First-principles data

When Au5Sn6 in C2/m is calculated with DFT (r2SCAN), the mean atomic volume is 25.0 Å³/atom.
We ran DFT (r2SCAN) on Pm3Pd20P7 in Fm-3m (remark: 4f levels left out) and found that its theoretical E_g is 0.00 eV.
We ran DFT (r2SCAN) on tetragonal Al15Mg5O3 in P4/mmm and found that its theoretical density is 2.77 g/cc, its cohesive energy is 3.78 eV/atom and its density of states at the Fermi energy is 0.309 per eV per atom.
When orthorhombic H6NiSr2 in Cmce is calculated with r²SCAN with the gap of HSE06, with independent particles, the Im(ñ) of the film at 193 nm is 0.76 and the film refractive index at 193 nm is 2.28.
We ran DFT (r2SCAN) on orthorhombic B8Be2Ti5 in Amm2 (spin-orbit: if heavy) and found that its phonon-limited resistivity at 300 K along the most conductive direction (r2SCAN, with any spin-orbit correction) is 7.90 μΩ cm, its ratio of worst-direction to best-direction resistivity in r2SCAN, after any SOC correction is 1.59, its phonon contribution to the resistivity at 77 K from Ziman's formula with the r2SCAN functional and any spin-orbit coupling (SOC) correction is 0.30 μΩ cm, its temperature coefficient of the phonon-limited resistivity at 300 K is 0.529 % per K, its Drude relaxation time at 300 K (r2SCAN, with any spin-orbit correction) is 26.3 fs and its Drude plasma frequency from r2SCAN, SOC-corrected where applicable is 4.43 eV.
We ran r²SCAN+rVV10 on tetragonal CdIn2Mg in I4/mmm and found that its largest principal plasma frequency is 9.62 eV.
We ran HSE06 with spin-orbit coupling where it matters, averaged at 300 K, over all directions on rhombohedral KO2Ta in R3m and found that its average effective mass of holes with the HSE06 hybrid functional is 0.61 m_0.
When orthorhombic F3KOTi in Ama2 is calculated with r²SCANh, the theoretical E_g is 5.30 eV.